Compound	Space group	Case	Method	Remark	Result	expt.
Al3 Ga1 N2 P2	No. 156	biaxial ε_∥ = +1.5%, (11-20) plane	r2SCAN	-	lattice constant a 3.532 Å; lattice constant c 11.71 Å; density 3.199 g/cm³; mean distance to the nearest neighbour 2.074 Å; shortest distance from Al to its first shell of neighbours 1.908 Å; longest distance from Al to its first shell of neighbours 2.376 Å	-
Mo1 Nb2 S6 Se2 W1	No. 1	-3% (001) biaxial strain, out-of-plane dimension fixed	rev-vdW-DF2	-	density of states within about 0.4 eV of the Fermi level 0.506 states/eV per atom; energy relative to the unstrained cell 17.49 meV/atom; mean in-plane stress, positive in tension -5.074 GPa	-
Hf3 O2 Te2 Zr1	No. 156	-	HSE06	-	volume 17.5 Å³ per atom	-
SrLi2SiTe4	I222	-	PBEsol	-	hole mass (harmonic mean over directions) 0.416 m_e; shear modulus (Hill average) 14.11 GPa; Young's modulus (Hill average) 36.44 GPa; Poisson's ratio (Hill average) 0.291; longitudinal speed of sound in a polycrystal 3.232 km/s	-
Al2 Ba2 O5	No. 123	10 GPa	PBE0	-	theoretical smallest direct gap 3.367 eV	-
Bi1 Ti2	No. 139	-	PBEsol	-	volume 19.7 Å³ per atom	-
Co6 Hf1 Sc4 Ta1	No. 139	-	SevenNet-0 (machine-learned potential)	-	formation energy -0.40 eV per atom	-
Ge1 Pt1 Ti1	No. 129	-	LDA	doubtful: it includes the strain energy of another functional's geometry	formation energy -0.53 eV per atom	-
Ge9 Sn1	No. 82	biaxial ε_∥ = -0.8%, (001) plane	PET-MAD-S 1.6 (machine-learned potential)	-	energy relative to the unstrained cell 0.966 meV/atom; mean in-plane stress, positive in tension -0.793 GPa	-
Cs2 Ir1 O6 Rb1	No. 225	-	LDA	-	volume 17.7 Å³ per atom	-
As1 P3 Sc8 Te4	No. 166	-	PBEsol	-	lowest optical phonon at the zone centre (negative if imaginary) 81.50 cm⁻¹	-
Cu2 Ir1 Mo4 Rh1	No. 123	-	LDA	-	density of states within about 0.2 eV of the Fermi level 1.149 states/eV per atom	-
delafossite YCuO2	No. 166	biaxial ε_∥ = -2.4%, (10-10) plane	r2SCAN	-	energy relative to the unstrained cell 15.68 meV/atom; mean in-plane stress, positive in tension -6.813 GPa	-
Ge3 Nb5	No. 140	+1% (100) biaxial strain, out-of-plane dimension fixed	r2SCAN	-	theoretical band gap 0.00 eV	unstrained Ge3 Nb5 (I4/mcm): band gap 0 eV (a metal, no gap)
Pt1 Ta1	No. 221	-	SCAN	-	reflectance at 589 nm 85.12 %; refractive index at 589 nm 0.701; extinction coefficient at 589 nm 3.993; refractive index at 193 nm 2.633; extinction coefficient at 193 nm 2.237	-
Nb6 Pt7	No. 166	-	r2SCAN	-	density of states within about 0.4 eV of the Fermi level 0.824 states/eV per atom	-
Al1 In2 O6 Sc1	No. 12	-	PBEsol	-	mean electronic relative permittivity 4.955; long-wavelength refractive index (mean over directions) 2.226	-
Cd1 Hg1 S1 Te1	No. 156	biaxial ε_∥ = +1%, (11-20) plane	Stillinger-Weber (force field)	-	volume 29.3 Å³ per atom	-
Ge1 Si5 Sn2	No. 44	-	r2SCAN	-	volume 23.9 Å³ per atom	-
Cl6 Na1 Rb2 Sm1	No. 225	with the lattice vectors of Cs2NaSmCl6	PBEsol	-	mean distance to the nearest neighbour 2.893 Å; mean distance from the Rb site to its 12 nearest neighbours 3.800 Å	-
Cu1 Rh4 Sb3 Sr2	No. 115	-	PBEsol+DMFT	-	theoretical band gap 0.00 eV	-
O1 V1 Zr3	No. 63	FM	PBEsol	-	formation energy -1.06 eV per atom	-
Ba4 I2 Pt1 Te1	No. 10	-	HSE06	-	density of states within about 0.2 eV of the Fermi level 0.440 states/eV per atom	-
Al1 Au2 Cu1 Te4	No. 39	1.5 GPa	r2SCAN	-	longest distance from Cu to its first shell of neighbours 2.537 Å; change in volume -2.389 %	-